Compound  Case  Functional  Remark  Result
substitutional Br atom in the top layer of Ti(0001)  Br relaxes off the site  r2SCAN+rVV10 on rescaled rev-vdW-DF2 geometries  the same calculation in rev-vdW-DF2 missed its lab check on pure metals; magnetic, but relaxed without spin; metastable, as the impurity lies lower away from the site  substitution energy ΔE_sub (Br source: HBr gas minus 0.5 H2, Ti sink: solid Ti) -2.25 eV; ΔE_seg (this site minus the equivalent site at 4.5 Å depth) -3.24 eV
one Ti atom filling a single Al vacancy 2.1 Å beneath the Al/Co-terminated (110) facet of CoAl  -  rev-vdW-DF2  this method missed its lab check on pure metals  Ti_Al defect formation energy with chemical potentials from solid Ti and solid Al -0.28 eV; ΔE_seg (this site minus the equivalent site at 4.1 Å depth) -0.21 eV
Al-terminated Al3Ta(110) with one Al atom in the surface plane replaced by B  -  RPBE on rescaled rev-vdW-DF2 geometries  the same calculation in rev-vdW-DF2 missed its lab check on pure metals  substitution energy of B for Al (B referenced to gas-phase BH3 minus 3/2 H2, Al to solid Al) 0.58 eV; ΔE_seg (this site minus the equivalent site at 5.3 Å depth) -0.84 eV
single I_Al defect 2.8 Å beneath the Al-terminated RuAl(100) surface  -  rev-vdW-DF2  this method missed its lab check on pure metals  substitution energy ΔE_sub (I source: HI gas minus 0.5 H2, Al sink: solid Al) 3.52 eV; ΔE_seg (this site minus the equivalent site at 5.8 Å depth) 0.47 eV
Br in place of one Sc atom 4.8 Å below the Sc-terminated ScSi(010) surface  axes c < a < b, Br relaxes off the site  r2SCAN+rVV10 on rescaled rev-vdW-DF2 geometries  the same calculation in rev-vdW-DF2 missed its lab check on pure metals; run without spin, though it may be magnetic; metastable, as a structure with a displaced host atom lies lower  substitution energy ΔE_sub (Br source: HBr gas minus 0.5 H2, Sc sink: solid Sc) 3.89 eV
substitutional Ag at a site 2.3 Å below the Pd(111) surface  -  RPBE on rescaled rev-vdW-DF2 geometries  the same calculation in rev-vdW-DF2 missed its lab check on pure metals  Ag_Pd defect formation energy with chemical potentials from solid Ag and solid Pd -0.07 eV; ΔE_seg (this site minus the equivalent site at 4.5 Å depth) -0.06 eV
O in place of one Si atom 1.9 Å below the Si-terminated NbSi2(10-12) surface  O relaxes off the site  r2SCAN+rVV10 on rescaled rev-vdW-DF2 geometries  the same calculation in rev-vdW-DF2 missed its lab check on pure metals; metastable, as a structure with a displaced host atom lies lower  E_sub (O from H2O(g) − H2(g), Si to Si(s)) 1.57 eV; ΔE_seg (this site minus the equivalent site at 4.1 Å depth) -1.09 eV
Ru_Ni substitutional defect 4.4 Å beneath the Ni-terminated (100) surface of δ-Ni2Si  axes b < a < c  rev-vdW-DF2  this method missed its lab check on pure metals; the clean slab may be magnetic  energy to replace one nickel atom with ruthenium, using solid ruthenium and ferromagnetic solid nickel as reservoirs 0.28 eV
substitutional O at a site 3.0 Å below the Ru(10-10) surface  O relaxes off the site  r2SCAN+rVV10 on rescaled rev-vdW-DF2 geometries  the same calculation in rev-vdW-DF2 missed its lab check on pure metals  E_sub (O from H2O(g) − H2(g), Ru to Ru(s)) 3.76 eV; ΔE_seg (this site minus the equivalent site at 4.6 Å depth) -0.04 eV
MoSi2(112) (tetragonal, Si termination) with Nb on one top-plane Si site  -  BEEF-vdW on rescaled rev-vdW-DF2 geometries  the same calculation in rev-vdW-DF2 missed its lab check on pure metals  Nb_Si defect formation energy with chemical potentials from solid Nb and solid Si 1.09 eV; ΔE_seg (this site minus the equivalent site at 4.4 Å depth) -0.50 eV
Si/Ti-terminated C54-TiSi2(131) with one Ti atom at 4.6 Å depth replaced by N  axes a < b < c, N relaxes off the site  r2SCAN+rVV10 on rescaled rev-vdW-DF2 geometries  the same calculation in rev-vdW-DF2 missed its lab check on pure metals  substitution energy of N for Ti (N referenced to gas-phase NH3 minus 3/2 H2, Ti to solid Ti) 4.54 eV
single Ir-for-Si substitution 0.3 Å under the mixed Ni–Si termination of NiSi(111)  axes b < a < c, Ir relaxes off the site  rev-vdW-DF2  this method missed its lab check on pure metals  Ir_Si defect formation energy with chemical potentials from solid Ir and solid Si 1.36 eV; ΔE_seg (this site minus the equivalent site at 4.9 Å depth) -0.74 eV
substitutional Ti on the Ta site in amorphous Ta75Si25  mean over sites  RPBE on r2SCAN geometries  not checked against measurements; a learned potential made the glass  substitutional energy with respect to bulk titanium and bulk tantalum -0.28 eV
single Ag_Si defect 1.4 Å beneath the Si-terminated NiSi2(111) surface  -  RPBE on rescaled rev-vdW-DF2 geometries  the same calculation in rev-vdW-DF2 missed its lab check on pure metals  Ag_Si defect formation energy with chemical potentials from solid Ag and solid Si 1.16 eV; ΔE_seg (this site minus the equivalent site at 4.6 Å depth) 0.51 eV
substitutional Hf at a site 1.8 Å below the Ir(100) surface  -  r2SCAN+rVV10 on rescaled rev-vdW-DF2 geometries  the same calculation in rev-vdW-DF2 missed its lab check on pure metals; the real surface reconstructs, unlike this one  Hf_Ir defect formation energy with chemical potentials from solid Hf and solid Ir -2.92 eV; ΔE_seg (this site minus the equivalent site at 3.8 Å depth) -0.49 eV
Ga in place of one Co atom 1.9 Å below the ferromagnetic Co(0001) surface  -  rev-vdW-DF2  this method missed its lab check on pure metals  substitution energy of Ga for Co (Ga referenced to gas-phase GaH3 minus 3/2 H2, Co to ferromagnetic bulk Co) -1.71 eV; ΔE_seg (this site minus the equivalent site at 4.0 Å depth) 0.14 eV